Relaxed structures from a DFT study of the etch step (*Si)2(*SiH)Si• + Br2(g) → (*Si)2(*SiH)SiBr + Br(g) (the dangling bond taking Br from Br2) on Si(100)-(2×1), with one H on each dimer atom

They can include metastable forms, forms that only their symmetry keeps from distorting, and reference structures, such as a clean host or a free molecule. Many lattices were held, and may come from another functional. Learned potentials proposed many of the starting structures, and made any amorphous part.

A slab (2 Br, 23 H and 56 Si atoms, net moment 1 μB), relaxed in r2SCAN+rVV10 with the first 32 atoms held:
81
Lattice="10.8715 0 0 0 10.8715 0 0 0 27.5" pbc="T T F"
H 0.806 0.806 6.005
H 6.239 0.804 6
H 1.912 1.912 6.005
H 7.35 1.914 6
H 3.524 3.524 6.005
H 8.957 3.522 6
H 4.63 4.63 6.005
H 10.068 4.632 6
H 0.804 6.239 6
H 6.242 6.242 6.005
H 7.348 7.348 6.005
H 1.914 7.35 6
H 3.522 8.957 6
H 8.959 8.959 6.005
H 4.632 10.068 6
H 10.066 10.066 6.005
Si 0 0 6.928
Si 5.436 0 6.928
Si 2.718 2.718 6.928
Si 8.154 2.718 6.928
Si 0 5.436 6.928
Si 5.436 5.436 6.928
Si 2.718 8.154 6.928
Si 8.154 8.154 6.928
Si 4.077 1.359 8.287
Si 9.513 1.359 8.287
Si 1.359 4.077 8.287
Si 6.795 4.077 8.287
Si 4.077 6.795 8.287
Si 9.513 6.795 8.287
Si 1.359 9.513 8.287
Si 6.795 9.513 8.287
Si 8.13 0.022 9.642
Si 5.457 2.696 9.643
Si 10.849 2.742 9.641
Si 8.177 5.414 9.64
Si 2.692 5.46 9.641
Si 0.023 8.13 9.642
Si 5.415 8.176 9.641
Si 2.743 10.847 9.64
Si 1.361 1.359 10.91
Si 4.071 4.079 10.914
Si 6.797 6.796 10.916
Si 9.509 9.508 10.915
Si 6.794 1.357 11.08
Si 9.513 4.079 11.077
Si 1.358 6.796 11.082
Si 4.08 9.512 11.078
Si 10.866 0.004 12.219
Si 2.719 2.718 12.23
Si 5.43 5.437 12.226
Si 8.154 8.151 12.237
Si 8.153 2.722 12.471
Si 10.868 5.44 12.483
Si 2.722 8.153 12.477
Si 5.437 10.866 12.483
Si 9.589 1.291 13.707
Si 4.001 1.431 13.719
Si 1.425 4.001 13.719
Si 6.718 4.155 13.704
Si 4.158 6.731 13.724
Si 9.428 6.861 13.737
Si 6.87 9.432 13.729
Si 1.295 9.603 13.705
Si 2.208 0.514 14.939
Si 0.501 2.21 14.938
Si 4.939 3.218 14.928
Si 3.244 4.911 14.877
Si 7.636 5.926 14.949
Si 10.354 8.69 14.898
Si 8.653 10.389 14.932
Si 5.949 7.644 14.958
H 2.579 0.123 16.331
H 0.12 2.582 16.331
H 5.316 2.841 16.321
H 7.988 5.491 16.328
H 10.804 8.35 16.309
H 8.296 10.772 16.326
H 5.568 8.019 16.35
Br 9.195 7.913 17.824
Br 7.576 7.309 19.397

A slab (2 Br, 23 H and 56 Si atoms, net moment 1 μB), relaxed in r2SCAN+rVV10 with the first 32 atoms held:
81
Lattice="10.8715 0 0 0 10.8715 0 0 0 27.5" pbc="T T F"
H 0.806 0.806 6.005
H 6.239 0.804 6
H 1.912 1.912 6.005
H 7.35 1.914 6
H 3.524 3.524 6.005
H 8.957 3.522 6
H 4.63 4.63 6.005
H 10.068 4.632 6
H 0.804 6.239 6
H 6.242 6.242 6.005
H 7.348 7.348 6.005
H 1.914 7.35 6
H 3.522 8.957 6
H 8.959 8.959 6.005
H 4.632 10.068 6
H 10.066 10.066 6.005
Si 0 0 6.928
Si 5.436 0 6.928
Si 2.718 2.718 6.928
Si 8.154 2.718 6.928
Si 0 5.436 6.928
Si 5.436 5.436 6.928
Si 2.718 8.154 6.928
Si 8.154 8.154 6.928
Si 4.077 1.359 8.287
Si 9.513 1.359 8.287
Si 1.359 4.077 8.287
Si 6.795 4.077 8.287
Si 4.077 6.795 8.287
Si 9.513 6.795 8.287
Si 1.359 9.513 8.287
Si 6.795 9.513 8.287
Si 8.14 0.021 9.647
Si 5.46 2.692 9.637
Si 10.849 2.736 9.645
Si 8.174 5.415 9.641
Si 2.693 5.471 9.642
Si 0.028 8.131 9.638
Si 5.403 8.176 9.642
Si 2.743 10.842 9.639
Si 1.372 1.345 10.926
Si 4.083 4.087 10.899
Si 6.782 6.792 10.912
Si 9.529 9.498 10.932
Si 6.792 1.35 11.076
Si 9.52 4.082 11.075
Si 1.366 6.819 11.087
Si 4.057 9.503 11.087
Si 10.854 0.022 12.242
Si 2.724 2.736 12.206
Si 5.428 5.432 12.235
Si 8.138 8.152 12.22
Si 8.159 2.714 12.453
Si 0.004 5.464 12.465
Si 2.712 8.16 12.529
Si 5.42 10.855 12.467
Si 9.575 1.292 13.726
Si 3.993 1.437 13.679
Si 1.433 4.026 13.686
Si 6.739 4.142 13.694
Si 9.432 6.884 13.699
Si 6.847 9.425 13.709
Si 4.164 6.708 13.767
Si 1.517 9.384 14.253
Si 0.461 2.29 14.917
Si 4.972 3.178 14.897
Si 3.263 4.852 14.921
Si 7.677 5.917 14.92
Si 8.601 10.394 14.926
Si 2.192 0.661 14.98
Si 5.983 7.612 14.953
Si 10.254 8.673 14.993
Br 2.635 8.399 16.083
H 0.085 2.686 16.304
H 5.32 2.804 16.297
H 8.07 5.531 16.306
H 8.205 10.772 16.313
H 2.625 0.527 16.398
H 5.674 7.978 16.361
H 10.413 8.234 16.409
Br 2.742 5.05 17.1

A slab (2 Br, 23 H and 56 Si atoms, net moment 1 μB), relaxed in r2SCAN+rVV10 with the first 32 atoms held:
81
Lattice="10.8715 0 0 0 10.8715 0 0 0 27.5" pbc="T T F"
H 0.806 0.806 6.005
H 6.239 0.804 6
H 1.912 1.912 6.005
H 7.35 1.914 6
H 3.524 3.524 6.005
H 8.957 3.522 6
H 4.63 4.63 6.005
H 10.068 4.632 6
H 0.804 6.239 6
H 6.242 6.242 6.005
H 7.348 7.348 6.005
H 1.914 7.35 6
H 3.522 8.957 6
H 8.959 8.959 6.005
H 4.632 10.068 6
H 10.066 10.066 6.005
Si 0 0 6.928
Si 5.436 0 6.928
Si 2.718 2.718 6.928
Si 8.154 2.718 6.928
Si 0 5.436 6.928
Si 5.436 5.436 6.928
Si 2.718 8.154 6.928
Si 8.154 8.154 6.928
Si 4.077 1.359 8.287
Si 9.513 1.359 8.287
Si 1.359 4.077 8.287
Si 6.795 4.077 8.287
Si 4.077 6.795 8.287
Si 9.513 6.795 8.287
Si 1.359 9.513 8.287
Si 6.795 9.513 8.287
Si 8.13 0.022 9.642
Si 5.456 2.696 9.644
Si 10.849 2.742 9.641
Si 8.177 5.414 9.64
Si 2.692 5.46 9.641
Si 0.023 8.13 9.642
Si 5.415 8.175 9.641
Si 2.743 10.847 9.64
Si 1.362 1.359 10.91
Si 4.071 4.08 10.916
Si 6.797 6.795 10.916
Si 9.509 9.508 10.915
Si 6.793 1.358 11.08
Si 9.513 4.08 11.077
Si 1.358 6.796 11.082
Si 4.08 9.512 11.078
Si 10.868 0.003 12.219
Si 2.718 2.718 12.231
Si 5.43 5.437 12.227
Si 8.153 8.152 12.237
Si 8.153 2.723 12.471
Si 10.868 5.44 12.483
Si 2.722 8.153 12.478
Si 5.436 10.866 12.482
Si 9.59 1.292 13.704
Si 4.001 1.432 13.718
Si 1.426 4.003 13.721
Si 6.718 4.155 13.706
Si 4.158 6.731 13.726
Si 9.428 6.862 13.737
Si 6.869 9.433 13.728
Si 1.295 9.602 13.706
Si 2.209 0.514 14.939
Si 0.501 2.21 14.937
Si 4.937 3.219 14.929
Si 3.242 4.913 14.884
Si 10.352 8.69 14.9
Si 8.653 10.392 14.929
Si 7.636 5.927 14.95
Si 5.949 7.645 14.959
H 2.58 0.125 16.33
H 0.119 2.577 16.331
H 5.314 2.84 16.321
H 7.992 5.492 16.329
H 10.796 8.348 16.312
H 8.295 10.781 16.321
H 5.568 8.022 16.351
Br 9.149 7.952 17.813
Br 7.499 7.411 19.373

A slab (2 Br, 23 H and 56 Si atoms, net moment 1 μB), relaxed in r2SCAN+rVV10 with the first 32 atoms held:
81
Lattice="10.8715 0 0 0 10.8715 0 0 0 27.5" pbc="T T F"
H 0.806 0.806 6.005
H 6.239 0.804 6
H 1.912 1.912 6.005
H 7.35 1.914 6
H 3.524 3.524 6.005
H 8.957 3.522 6
H 4.63 4.63 6.005
H 10.068 4.632 6
H 0.804 6.239 6
H 6.242 6.242 6.005
H 7.348 7.348 6.005
H 1.914 7.35 6
H 3.522 8.957 6
H 8.959 8.959 6.005
H 4.632 10.068 6
H 10.066 10.066 6.005
Si 0 0 6.928
Si 5.436 0 6.928
Si 2.718 2.718 6.928
Si 8.154 2.718 6.928
Si 0 5.436 6.928
Si 5.436 5.436 6.928
Si 2.718 8.154 6.928
Si 8.154 8.154 6.928
Si 4.077 1.359 8.287
Si 9.513 1.359 8.287
Si 1.359 4.077 8.287
Si 6.795 4.077 8.287
Si 4.077 6.795 8.287
Si 9.513 6.795 8.287
Si 1.359 9.513 8.287
Si 6.795 9.513 8.287
Si 8.128 0.024 9.642
Si 5.458 2.693 9.642
Si 10.852 2.741 9.642
Si 8.179 5.412 9.64
Si 2.694 5.457 9.643
Si 0.024 8.128 9.64
Si 5.41 8.18 9.641
Si 2.741 10.852 9.643
Si 1.362 1.361 10.92
Si 4.071 4.07 10.916
Si 6.796 6.799 10.908
Si 9.512 9.511 10.908
Si 6.79 1.358 11.083
Si 9.516 4.077 11.079
Si 1.359 6.793 11.081
Si 4.076 9.517 11.082
Si 2.725 2.711 12.249
Si 5.441 5.428 12.214
Si 8.155 8.154 12.226
Si 0 10.867 12.221
Si 5.43 0.002 12.492
Si 8.16 2.714 12.473
Si 0 5.437 12.485
Si 2.709 8.163 12.478
Si 9.598 1.282 13.705
Si 1.419 3.988 13.733
Si 6.726 4.154 13.703
Si 4.168 6.737 13.695
Si 9.437 6.876 13.721
Si 6.876 9.435 13.718
Si 1.283 9.601 13.721
Si 3.997 1.429 13.756
Si 3.258 4.912 14.874
Si 7.649 5.939 14.933
Si 5.95 7.644 14.939
Si 10.368 8.665 14.938
Si 8.666 10.37 14.932
Si 2.201 0.505 14.979
Si 0.49 2.201 14.969
Si 4.969 3.215 14.953
H 0.025 2.588 16.324
H 5.38 2.894 16.344
H 8.022 5.553 16.324
H 5.557 8.02 16.326
H 10.743 8.288 16.331
H 8.287 10.753 16.322
H 2.569 0.066 16.353
Br 2.705 5.634 16.955
Br 2.663 2.802 17.949
